Compound	Case	Functional	Remark	Result
OH⁻ attack on a Ge(SiH₃)₃-SiH₃ cluster representing SiGe with Ge–Si bond rupture in aqueous medium	with 3 extra water molecules treated explicitly, 1 mol L⁻¹ etchant, direct pathway involving no adduct	LC-ωPBE-D3(BJ)/SMD//B3LYP-D4	this method missed its lab check; the change with temperature is unreliable; ωB97M-V's barriers for Ge and SiGe are far above those from measured etch rates	log10 of the Eyring rate per bond in s⁻¹ (80 °C, 1 mol/L of etchant) -10.1
the aqueous cleavage of the Si-H bond of Si(SiH3)(PH2)(OH)-H (a cluster model of silicon with phosphorus) by F⁻	3 further explicit waters, etchant at 1 mol/L, associative path	LC-ωPBE-D3(BJ)/SMD//B3LYP-D4	this method missed its lab check; the change with temperature is unreliable; rough, as its top isn't a saddle	log10 of the Eyring rate per bond in s⁻¹ (80 °C, 1 mol/L of etchant) -3.0
aqueous cleavage of the Si-O bond of SiH-O at a corner of the cage Si4O6, whose other corners bear H (a cluster model of hydrogen silsesquioxane) by H3PO4	with 3 extra explicit water molecules and 1 M etchant, via an associative route	LC-ωPBE-D3(BJ)/SMD//B3LYP-D4	this method missed its lab check; the change with temperature is unreliable	log10 of the Eyring rate per bond in s⁻¹ (80 °C, 1 mol/L of etchant) 5.5; log10 of the Eyring rate per bond in s⁻¹ (160 °C, 1 mol/L of etchant) 4.9
aqueous cleavage of the Si-Si bond of Si(OSiH3)2(SiH3)-SiH3 (a cluster model of silicon under its native oxide) by F⁻	with 3 extra explicit water molecules and 1 M etchant, via an associative route	LC-ωPBE-D3(BJ)/SMD//B3LYP-D4	this method missed its lab check; the change with temperature is unreliable; rough, as its top isn't a saddle	log10 of the Eyring rate per bond in s⁻¹ (80 °C, 1 mol/L of etchant) 0.0
aqueous cleavage of the Si-O bond of Si(OH)3-OSiH3 (a cluster model of SiO2) by water (helped by acetic acid)	with 3 extra explicit water molecules and 1 M etchant, via an associative route	ωB97M-V/C-PCM//B3LYP-D4	this method missed its lab check; the change with temperature is unreliable	log10 of the Eyring rate per bond in s⁻¹ (80 °C, 1 mol/L of etchant) -2.1
aqueous cleavage of the Sn-O bond of Sn(OH)3-OIn(OH)2(H2O) (a cluster model of an oxide of In, Ga, Zn or Sn, such as IGZO or ITO) by oxalic acid	explicit solvation by 3 further H2O, 1 mol dm⁻³ etchant, mechanism in which the metal first coordinates the new ligand	r2SCAN-D4/SMD//B3LYP-D4	this method missed its lab check; the change with temperature is unreliable; the metal has fewer neighbors than in many solids, so may react far more easily than its film; the metal may hold too few waters; ωB97M-V's barriers on metals are below measured ones; forms with a further bridge, which can be much lower, were left out	log10 of the Eyring rate per bond in s⁻¹ (80 °C, 1 mol/L of etchant) 2.9
the aqueous cleavage of the Si-O bond of Si(CH2NH2)(OH)2-OSiH3 (a cluster model of a low-k film or a silane's monolayer) by HF with H3O⁺	3 further explicit waters, etchant at 1 mol/L, its parts already together, associative path	PBE0-D3(BJ)/SMD//B3LYP-D4	this method missed its lab check; the change with temperature is unreliable	log10 of the Eyring rate per bond in s⁻¹ (80 °C, 1 mol/L of preassociated etchant) 8.4
aqueous cleavage of the Si-O bond of Si(OH)3-OB(OH)3⁻ (a cluster model of borosilicate glass) by water (helped by H3PO4)	with 3 extra explicit water molecules and 1 M etchant, via an associative route	PBE0-D3(BJ)/SMD//B3LYP-D4	this method missed its lab check; the change with temperature is unreliable	log10 of the Eyring rate per bond in s⁻¹ (80 °C, 1 mol/L of etchant) 1.1; log10 of the Eyring rate per bond in s⁻¹ (160 °C, 1 mol/L of etchant) 2.9
aqueous Si-Si cleavage reaction between HF and the SiH₂F-SiH₃ cluster model of silicon	with 3 extra explicit water molecules and 1 M etchant, via an associative route	LC-ωPBE-D3(BJ)/SMD//B3LYP-D4	this method missed its lab check; the change with temperature is unreliable	log10 of the Eyring rate per bond in s⁻¹ (80 °C, 1 mol/L of etchant) -2.9
the aqueous cleavage of the Si-O bond of Si(CH3)3-OSiH3 (a cluster model of a low-k organosilicate) by H2SO4	3 further explicit waters, etchant at 1 mol/L, its parts already together, direct path with no adduct	r2SCAN-D4/SMD//B3LYP-D4	this method missed its lab check; the change with temperature is unreliable	log10 of the Eyring rate per bond in s⁻¹ (80 °C, 1 mol/L of preassociated etchant) -3.3; log10 of the Eyring rate per bond in s⁻¹ (160 °C, 1 mol/L of preassociated etchant) -1.8
reaction in which H₂O₂ oxidizes the Si-Si bond of the silicon model cluster Si(OH)₂F-SiH₃ in water	3 additional explicit water molecules, 1 M etchant, stepwise oxidation	LC-ωPBE-D3(BJ)/SMD//B3LYP-D4	this method missed its lab check; the change with temperature is unreliable	log10 of the Eyring rate per bond in s⁻¹ (80 °C, 1 mol/L of etchant) -3.9
ring opening of SiH₂(SiH₂)₃ (an amorphous Si cluster model) by OH⁻ in aqueous solution at the Si-Si bond of SiH₂-SiH₂	with 3 extra water molecules treated explicitly, 1 mol L⁻¹ etchant, direct pathway involving no adduct	r2SCAN-D4/SMD//B3LYP-D4	this method missed its lab check; the change with temperature is unreliable	log10 of the Eyring rate per bond in s⁻¹ (80 °C, 1 mol/L of etchant) 3.9
splitting of GeCl₂(OH)-OGeH₃ (GeO₂ model cluster) at the Ge–O bond by H₂O₂ (its O–O bond remaining unbroken) under aqueous conditions	with 3 extra explicit water molecules and 1 M etchant, via an associative route	r2SCAN-D4/SMD//B3LYP-D4	this method missed its lab check; the change with temperature is unreliable	log10 of the Eyring rate per bond in s⁻¹ (80 °C, 1 mol/L of etchant) 4.0
Si–C bond cleavage in Si(OH)F₂-CH₂SiH₃ (SiC or SiCO cluster model) via acid hydrolysis with H₃O⁺ in water	with 3 extra explicit water molecules and 1 M etchant, via an associative route	r2SCAN-D4/SMD//B3LYP-D4	this method missed its lab check; the change with temperature is unreliable; probably too high, as the hydronium must stay beside the bond	log10 of the Eyring rate per bond in s⁻¹ (80 °C, 1 mol/L of etchant) -14.1; log10 of the Eyring rate per bond in s⁻¹ (160 °C, 1 mol/L of etchant) -11.1
the aqueous cleavage of the Ge-Cl bond of Ge(OH)3-Cl by H3PO4	3 further explicit waters, etchant at 1 mol/L, associative path	PBE0-D3(BJ)/SMD//B3LYP-D4	this method missed its lab check; the change with temperature is unreliable	log10 of the Eyring rate per bond in s⁻¹ (80 °C, 1 mol/L of etchant) 7.5; log10 of the Eyring rate per bond in s⁻¹ (160 °C, 1 mol/L of etchant) 6.5
aqueous oxidation of the Si-Si bond of Si(OSiH3)(SiH3)(OH)-SiH3 (a cluster model of silicon with oxygen) by H2O2	3 additional explicit water molecules, 1 M etchant, stepwise oxidation	PBE0-D3(BJ)/SMD//B3LYP-D4	this method missed its lab check; the change with temperature is unreliable	log10 of the Eyring rate per bond in s⁻¹ (80 °C, 1 mol/L of etchant) -1.2
Ti–O bond cleavage by F⁻ in the titanium silicate cluster model Ti(OH)₃-OSi(OH)₃ in aqueous solution	explicit solvation by 3 further H2O, 1 mol dm⁻³ etchant, mechanism in which the metal first coordinates the new ligand	LC-ωPBE-D3(BJ)/SMD//B3LYP-D4	this method missed its lab check; the change with temperature is unreliable; the metal has fewer neighbors than in many solids, so may react far more easily than its film; the metal may hold too few waters; ωB97M-V's barriers on metals are below measured ones; forms with a further bridge, which can be much lower, were left out	log10 of the Eyring rate per bond in s⁻¹ (80 °C, 1 mol/L of etchant) 6.0
the aqueous oxidation of the Si-Si bond of Si(OH)3-SiH3 (a cluster model of silicon) by H2O2	3 further explicit waters, etchant at 1 mol/L, multistep oxidation	ωB97M-V/C-PCM//B3LYP-D4	this method missed its lab check; the change with temperature is unreliable	log10 of the Eyring rate per bond in s⁻¹ (80 °C, 1 mol/L of etchant) -3.6
aqueous TiF₃-OTi(OH)₃ + HF + H₃O⁺ reaction (Ti–O cleavage, TiO₂ cluster model)	3 extra explicit H2O, [preassociated etchant] = 1 M, via initial coordination of the entering group to the metal	LC-ωPBE-D3(BJ)/SMD//B3LYP-D4	this method missed its lab check; the change with temperature is unreliable; the metal has fewer neighbors than in many solids, so may react far more easily than its film; the metal may hold too few waters; ωB97M-V's barriers on metals are below measured ones; forms with a further bridge, which can be much lower, were left out	log10 of the Eyring rate per bond in s⁻¹ (80 °C, 1 mol/L of preassociated etchant) 7.9
the aqueous cleavage of the Zr-N bond of Zr(OH)3-NHZr(OH)3 (a cluster model of the oxidised surface of a nitride of Zr) by acid hydrolysis with H3O⁺	3 further explicit waters, etchant at 1 mol/L, hydrolysis	r2SCAN-D4/SMD//B3LYP-D4	this method missed its lab check; the change with temperature is unreliable; rough, as its top isn't a saddle; the metal has fewer neighbors than in many solids, so may react far more easily than its film; the metal may hold too few waters; ωB97M-V's barriers on metals are below measured ones; forms with a further bridge, which can be much lower, were left out	log10 of the Eyring rate per bond in s⁻¹ (80 °C, 1 mol/L of etchant) 5.7; log10 of the Eyring rate per bond in s⁻¹ (160 °C, 1 mol/L of etchant) 7.1
attack of H₂SO₄(aq) that breaks the Si–N bond of SiF₃-N(SiH₃)₂ (a cluster representing silicon nitride)	1 M pre-complexed etchant, +3 explicit H2O, associative route	r2SCAN-D4/SMD//B3LYP-D4	this method missed its lab check; the change with temperature is unreliable; ωB97M-V's Si-N barriers are far below those from measured etch rates	log10 of the Eyring rate per bond in s⁻¹ (80 °C, 1 mol/L of preassociated etchant) 3.9; log10 of the Eyring rate per bond in s⁻¹ (160 °C, 1 mol/L of preassociated etchant) 3.8
breaking of the In-O bond in a cluster model of In₂O₃, InF₂(H₂O)-OIn(OH)₂(H₂O), on reaction with HCl in the aqueous phase	3 extra explicit H2O, [preassociated etchant] = 1 M, via initial coordination of the entering group to the metal	ωB97M-V/C-PCM//B3LYP-D4	this method missed its lab check; the change with temperature is unreliable; the metal has fewer neighbors than in many solids, so may react far more easily than its film; the metal may hold too few waters; ωB97M-V's barriers on metals are below measured ones; forms with a further bridge, which can be much lower, were left out	log10 of the Eyring rate per bond in s⁻¹ (80 °C, 1 mol/L of preassociated etchant) 2.9
the aqueous cleavage of the Ge-Ge bond of Ge(GeH3)(OH)2-GeH3 (a cluster model of germanium) by two HF	3 further explicit waters, etchant at 1 mol/L, its parts already together, associative path	ωB97M-V/C-PCM//B3LYP-D4	this method missed its lab check; the change with temperature is unreliable; a lower path may exist; ωB97M-V's barriers for Ge and SiGe are far above those from measured etch rates	log10 of the Eyring rate per bond in s⁻¹ (80 °C, 1 mol/L of preassociated etchant) -11.3
aqueous cleavage of the Si-H bond of SiH(SiH3)2-H (a cluster model of silicon) by two HF	1 M pre-complexed etchant, +3 explicit H2O, associative route	ωB97M-V/C-PCM//B3LYP-D4	this method missed its lab check; the change with temperature is unreliable	log10 of the Eyring rate per bond in s⁻¹ (80 °C, 1 mol/L of preassociated etchant) -4.4
Si–Si bond hydrolysis by liquid water at the (100)-like Si(OH)₂-Si edge site of the H-terminated Si10 cage cluster	microsolvated by 3 additional waters, in pure water, direct adduct-free channel	PBE0-D3(BJ)/SMD//B3LYP-D4	this method missed its lab check; the change with temperature is unreliable	log10 of the Eyring rate per bond in s⁻¹ (80 °C, in pure water) 2.0; log10 of the Eyring rate per bond in s⁻¹ (160 °C, in pure water) 2.4
HF₂⁻ attack on a SiF₃-OSiH₃ cluster representing SiO₂ with Si–O bond rupture in aqueous medium	with 3 extra explicit water molecules and 1 M etchant, via an associative route	LC-ωPBE-D3(BJ)/SMD//B3LYP-D4	this method missed its lab check; the change with temperature is unreliable; rough, as its top isn't a saddle	log10 of the Eyring rate per bond in s⁻¹ (80 °C, 1 mol/L of etchant) 7.1
the aqueous cleavage of the B-O bond of B(OH)2-OSi(OH)3 (a cluster model of borosilicate glass) by HF with H3O⁺	3 further explicit waters, etchant at 1 mol/L, its parts already together, associative path	LC-ωPBE-D3(BJ)/SMD//B3LYP-D4	this method missed its lab check; the change with temperature is unreliable	log10 of the Eyring rate per bond in s⁻¹ (80 °C, 1 mol/L of preassociated etchant) 3.7
Si–O bond cleavage in Si(OH)₃-OSi(OH)₃ (a cluster model of SiO₂) by F⁻ in aqueous solution	with 6 extra explicit water molecules and 1 M etchant, via an associative route	ωB97M-V/C-PCM//B3LYP-D4	this method missed its lab check; the change with temperature is unreliable	log10 of the Eyring rate per bond in s⁻¹ (80 °C, 1 mol/L of etchant) 3.9
hydrolysis of the Si–C bond of Si(CH₃)₂(OH)-CH₃ (a low-k organosilicate cluster model) in aqueous solution	3 further explicit waters, in pure water, dissociative path	ωB97M-V/C-PCM//B3LYP-D4	this method missed its lab check; the change with temperature is unreliable	log10 of the Eyring rate per bond in s⁻¹ (80 °C, in pure water) -20.1; log10 of the Eyring rate per bond in s⁻¹ (160 °C, in pure water) -15.6
cleavage of the Si–O bond in Si(CH₃)(OH)₂-OSiH₃, a molecular model of low-k organosilicate glass, by the H₂PO₄⁻ ion in water	with 3 extra explicit water molecules and 1 M etchant, via an associative route	PBE0-D3(BJ)/SMD//B3LYP-D4	this method missed its lab check; the change with temperature is unreliable	log10 of the Eyring rate per bond in s⁻¹ (80 °C, 1 mol/L of etchant) 1.1; log10 of the Eyring rate per bond in s⁻¹ (160 °C, 1 mol/L of etchant) 1.5
reaction in which H₂O₂ oxidizes the Si-Si bond of the silicon model cluster Si(SiH₃)F₂-SiH₃ in water	3 additional explicit water molecules, 1 M etchant, stepwise oxidation	r2SCAN-D4/SMD//B3LYP-D4	this method missed its lab check; the change with temperature is unreliable	log10 of the Eyring rate per bond in s⁻¹ (80 °C, 1 mol/L of etchant) 7.4
aqueous cleavage of the Ga-O bond of Ga(OH)2(H2O)-OGa(OH)2(H2O) (a cluster model of Ga2O3) by oxalic acid	explicit solvation by 3 further H2O, 1 mol dm⁻³ etchant, mechanism in which the metal first coordinates the new ligand	PBE0-D3(BJ)/SMD//B3LYP-D4	this method missed its lab check; the change with temperature is unreliable; the metal has fewer neighbors than in many solids, so may react far more easily than its film; the metal may hold too few waters; ωB97M-V's barriers on metals are below measured ones; forms with a further bridge, which can be much lower, were left out	log10 of the Eyring rate per bond in s⁻¹ (80 °C, 1 mol/L of etchant) 5.1